First-principles data

compound; symmetry; case; functional; remark; result
gas-phase dissociative electron attachment e⁻ + tBuBr → CH3CBr(CH2)CH3 + H⁻; -; parent molecule: tert-butyl bromide; CCSD(T)//ωB97X-D3(BJ); not checked against measurements; minimum energy thermochemically required for the reaction at 0 K 3.52 eV
polar orthorhombic (Pca21) ZrO2 with Mg on 3.12% of the cation sites and compensating vacancies on 1.56% of the O sites; -; (001) film at +2% biaxial strain, one quasi-random Zr31MgO63 cell; r2SCAN+rVV10; -; "mean q_B(Mg) 1.77 e; mean q_B(Zr) 2.69 e; mean q_B(O) -1.35 e"
β-Ga2O3; C2/m, no. 12; carbon substituting for oxygen (CO), threefold (two tetrahedral Ga neighbors) O site, neutral, C relaxed off the site; HSE06; -; "on-site force constant of C along the softest direction 17.9 eV/Å²; on-site force constant of C along the intermediate principal axis 25.4 eV/Å²; on-site force constant of C along the stiffest direction 27.3 eV/Å²"
NaPt3B; P6/mmm, no. 191; r2SCAN structure; r2SCAN + SOC + Boltzmann transport with a constant mean free path; the same calculation in r2SCAN missed its lab check; "295 K Hall concentration (unsigned, from the mean Hall coefficient) 15.4 ×10²² cm⁻³; Hall mobility per nm of mean free path at 295 K 0.291 cm²/Vs"
substrate-free 1L 1T-ZrS2 containing an intralayer Zr interstitial; -; -; HSE06; a further charge may be stable; "charge state with the lowest formation energy at midgap E_F 2 e; highest thermodynamically stable charge state 2 e; q_min (stable charge states) 0.00 e"
perovskite phase of CaTiO3; -; (001) film at +2% biaxial strain, space group Pmn21; r2SCAN+rVV10; not checked against measurements; "ECoN(Ti) 5.6; largest Ti displacement magnitude u_max from ideal positions 0.14 Å; largest O displacement magnitude u_max from ideal positions 0.45 Å"
the gas-phase dissociation AlFI2 → AlFI + I; -; -; r2SCAN-D4//ωB97X-D3(BJ); not checked against measurements; dissociation energy at 0 K 3.33 eV
HfSiO4; I4_1/amd, no. 141; silicon vacancy defect (VSi), charge +1, spin 3/2, about Cs symmetry, nucleus: O with 2 Hf at 2.06 to 2.12 Å and 1 O at 2.19 Å, with the most spin; HSE06; "this charge is never the stable one; a lower, rearranged state exists; the state is in doubt; the ground state is unsure"; "a_iso(¹⁷O) -18.4 MHz; ¹⁷O anisotropic hfi parameter (A∥ − a)/2 -43.0 MHz; ¹⁷O C_Q -14.8 MHz; electric field gradient asymmetry parameter 0.29; integrated spin magnetization in the atom's Voronoi volume 0.861 electrons; s-projected spin magnetization within the atom's PAW sphere 0.013 electrons"
self-trapped holes (a peroxide at charge +2) in amorphous In-Ga-Zn oxide (In:Ga:Zn = 2:1:1); -; on atoms within a few Å of an O site at the top of the valence band, originally bonded to Zn at 1.92 Å, In at 2.06 Å, In at 2.13 Å; HSE06 (relaxed in HSE06); "a learned potential made the glass; not checked against measurements, and a related check on crystals missed; one site in one model"; correlation energy U -0.50 eV
gaseous MoH2(HCOO)Cp; -; -; ωB97M-V//ωB97X-D3(BJ); a ground state's spin is unsure; singlet–triplet gap (E_S − E_T) 0.2 kJ/mol
reduced-density amorphous InGaZnO4 (ρ = 5.53 g cm⁻³); -; "In atom (bonded to 6 O; 3.66 Å from the defect) at an O vacancy holding one H (charge +1; as H on metal; the missing O was bonded to 2 In and 1 Zn; nearest metals In at 1.9 Å, In at 2.0 Å, In at 3.2 Å, Zn at 3.4 Å and In at 3.4 Å)"; r²SCAN; "not checked against measurements; a learned potential made the glass; includes a lasting rearrangement of the glass; without the cell's charged background, about 0.2 eV higher per unit of positive charge; with the core hole its sign may differ"; "initial-state In 1s core-level binding energy shift relative to the In average in the defect-free film -0.64 eV; change in the atom's initial-state In 1s binding energy on introducing the defect -0.23 eV"
gas-phase reaction GaH2(CF3) → GaH(CF3) + H; -; -; a collision-limit estimate on CCSD(T)//PBE0-D3(BJ); not checked against measurements; "log10 of an upper bound on the high-pressure rate constant in s⁻¹ at 200 °C -21.1; log10 of an upper bound on the high-pressure rate constant in s⁻¹ at 300 °C -14.5; log10 of an upper bound on the high-pressure rate constant in s⁻¹ at 400 °C -9.8"